Computed values

Calculations on a free-standing 1.79 nm thick (001) film of PtSi [Pnma] (24 atomic layers, both faces Si-terminated and cut 0.66 Å above the next Pt layer) with PBEsol + non-self-consistent spin-orbit coupling on rescaled r²SCAN geometries yield an electronic density of states at the Fermi energy, N(E_F) of 0.253 states/(eV atom). With r²SCAN ΔSCF on HSE06 geometries, we obtain for a Si atom (bonded to 1 H at 1.49 Å and 3 Si at 2.35 to 2.38 Å; 4.2 Å from the defect's centre; 0.9 Å into the Si from the interface) at interstitial H (charge +1; 0.1 Å into the amorphous SiO2 from the interface) in a stack of SiO2 on (110) silicon (remark: atoms' shifts narrowly missed their lab check; one small model of the interface; atoms move off their sites; the frozen core made Si's shifts 12% too large in test molecules) a Si 2p core-level shift relative to the mean binding energy inside defect-free Si of 0.46 eV. Calculations on gaseous Ag(PH3) (name: (phosphine)silver) with G0W0@ωB97X-D3(BJ)//ωB97X-D3(BJ) (remark: not checked against measurements) yield an IE of occupied level 7, numbered from the top with degenerate levels merged of 21.8 eV. Calculations on Pd_Y in rhombohedral yttrium oxyfluoride with HSE06 yield a shortest Pd–O separation, defect charge -2 of 2.11 angstrom, a Pd displacement from the ideal lattice site, charge state -2 of 0.96 angstrom, a shortest Pd–O separation, defect charge -3 of 2.06 angstrom and a Pd displacement from the ideal lattice site, charge state -3 of 1.10 angstrom. Calculations on the etch step HCl(g) → Cl (on 1 Ti) + H (on 1 O), with the surface's Ti-O parted (HCl splitting its H-Cl bond, starting over Ti and O) on bare anatase TiO2(001) (1.28 nm² cell) with HSE06-D3(BJ)//r²SCAN+rVV10 (remark: not checked against measurements; other bonds change too; the surface is metastable, as it has a lower form) yield a ΔE_rxn for the same dissociation from isolated reactants to the lowest-energy product located (not necessarily the bonding shown in the equation) of -2.47 eV. Calculations on a gain peak (mostly the O-H stretch of hydrogen-bonded OH bonded to Ga and In) in the infrared difference spectrum (after less before, reacting groups only, field normal to the surface, 20 cm-1 line width) of the step O-H* + WF6 → O-WF5* + HF on amorphous InGaZnO4 with 6.9 OH/nm² (1.2 nm² cell) with r²SCAN+rVV10 (remark: such values missed their lab check in r2SCAN+rVV10; one small patch, and a learned potential made the glass; the product may have lower forms) yield a harmonic vibrational wavenumber ν̃ of 3261 1/cm. With TASK, we obtain for substitutional N on the O site near the interface of SiO2 on the polar faces of Al0.25Ga0.75N (2.1 Å into the amorphous SiO2 from interface 2, the N face, (000-1), of Al0.25Ga0.75N against SiO2, at a site bonded to 1 Ga + 1 Si) (remark: one site in one model; the same calculation in HSE06 missed its lab check) an ε(+2/+1) − E_VBM, Al0.25Ga0.75N of 0.33 eV, an ε(+1/0) − E_VBM, Al0.25Ga0.75N of 0.86 eV and an ε(0/-1) − E_VBM, Al0.25Ga0.75N of 1.81 eV. Calculations on P21/c ZrO2 with 3.12% of the cations replaced by Sr and 6.25% by Nb (stress-free, one quasi-random Zr29Nb2SrO64 cell) with r²SCAN+rVV10 yield a ρ of 5.834 g/cm3 and an effective polar vibrational mode frequency of 339 1/cm. Calculations on conversion of surface-bound Ir(N,N′-dimethylacetamidinato)(CO)2 into Ir(CH3NC(CH3)NCH2)(CO)2* and an adsorbed H atom on a (111) iridium surface with a coadsorbed CO layer of 5.6 per nm² (1.61 nm² cell, Me-amd: N,N'-dimethylacetamidinate) with harmonic transition-state theory on r²SCAN+rVV10//rev-vdW-DF2 (remark: the same calculation in rev-vdW-DF2 missed its lab check on clean surfaces' barriers; any barrier to entering the layer is left out; may be too fast, as any rise to the separated fragments isn't counted) yield a log10 of the reactive uptake coefficient at 300 °C, excluding site blocking by the layer of 0.0. With rev-vdW-DF2, we obtain for the reaction Ni(EtCp)2(g) + 2/3 Si3H8(g) → NiSi2(s) + EtCpH(g) + cyclo[C(CHCH3)CHCHCHCH](g) + 8/3 H2(g) (EtCpH: 1-ethylcyclopentadiene) (remark: this method missed its lab check, putting depositions too far uphill) a ZPE-uncorrected reaction energy (electronic energies only) of -1.28 eV, a reaction Gibbs energy at 200 °C with all gaseous species at partial pressures of 1 bar of -3.09 eV, a reaction Gibbs energy at 300 °C with all gaseous species at partial pressures of 1 bar of -3.42 eV and a reaction Gibbs energy at 400 °C with all gaseous species at partial pressures of 1 bar of -3.76 eV. With DD-PBE0 on HSE06 geometries, we obtain for Zr_La in hexagonal lanthanum oxide [P-3m1, trigonal] (charge 0, spin 1/2, about Cs symmetry, nucleus: La with 7 O at 2.32 to 2.79 Å, 3.72 Å from the atom with the most spin) (remark: this charge is never the stable one) an atomic spin population (Voronoi partitioning) of 0.008 electrons. With r2SCAN, we obtain for tantalum-doped cubic SrTiO3 (space group Pm-3m), 6.25% Ti-site substitution, 1.0×10²¹ cm⁻³ (periodic array of neutral dopants, at the undoped r2SCAN lattice, no spin-orbit coupling) (remark: the same calculation in HSE06 missed its lab check; forms that distort the whole host were lower) a calculated host band gap change from the same number of free electrons alone (jellium countercharge, no dopant atoms) of 0.088 eV, a m*_opt (undoped host + jellium, same electron concentration) of 0.740 mₑ and a bare plasma energy of the jellium-doped host at the same electron density of 1.40 eV. Calculations on the aqueous cleavage of the Si-O bond of Si(OH)3-OGe(OH)3 (a cluster model of SiGe's oxide) by OH⁻ with N(CH3)4⁺ (3 further explicit waters, etchant at 1 mol/L, its parts already together, associative path) with ωB97M-V/SMD//B3LYP-D4 (remark: this method missed its lab check) yield a G_rel of the reactant complex (RC) at 25 °C, with the infinitely separated reactants set to zero of -27.8 kJ mol⁻¹, a G(TS1) − G(separated reactants) for Si–O bond formation with H transfer at 25 °C of 16.1 kJ mol⁻¹, a G(adduct intermediate) − G(separated reactants) at 25 °C of -11.1 kJ mol⁻¹, a ΔG(isolated reactants → transition state 2) for cleavage of the Si–O bond at 25 °C of 7.7 kJ mol⁻¹ and a G(product complex) − G(separated reactants) at 25 °C of -16.4 kJ mol⁻¹. Calculations on the Cl_O defect in a-Ga-Zn-O (Ga/Zn = 1/1) (at an O site originally bonded to Ga at 1.83 Å, Ga at 1.88 Å, Zn at 1.99 Å) with HSE06 (remark: a learned potential made the glass; not checked against measurements; one site in one model; one of its charges may have a lower form; includes a lasting rearrangement of the glass) yield a (−/+) transition level below the conduction band of -0.12 eV. Calculations on a 6-atom Mg cluster on bare GaAs(110) (lowest heaped or upright form) with r²SCAN+rVV10 yield a minimum intra-cluster Mg-Mg bond length of 2.81 angstrom, a shortest adsorbate–As(surface) distance of 2.61 angstrom, a Hirshfeld-partitioned net spin moment on the supported cluster of 0.0 μ_B and a cluster–support adhesion energy, E_adh (gas-phase cluster fixed in the adsorbed geometry as reference, positive for binding) of 8.16 eV. Calculations on Al_Ga-Be_Ga in hexagonal gallium nitride (charge 0, spin 1/2, about Cs symmetry, nucleus: Ga with 4 N at 1.94 to 1.95 Å, 4.36 Å from the atom with the most spin, mean of 2 alike) with HSE06 (remark: the isotropic part lacks core polarization) yield a principal value of A(⁶⁹Ga) closest to zero of -4.06 MHz, a ⁶⁹Ga principal hyperfine coupling constant (second largest in magnitude) of -6.14 MHz and a principal value of A(⁶⁹Ga) with the greatest magnitude of -6.49 MHz.